Simulation summary

Compound; Functional; Log10 of the backward rate constant in s⁻¹ (300 °C, per site at unit coverages); Log10 of the reaction probability per collision from the gas (300 °C)
the reaction cyclo[CH(CH3)CH2CH2CH2CH2CH2]* → cyclo[C(CH3)CH2CH2CH2CH2CH2]* + H* on Mo(110); harmonic transition-state theory on RPBE//rev-vdW-DF2; 4.9; -17.4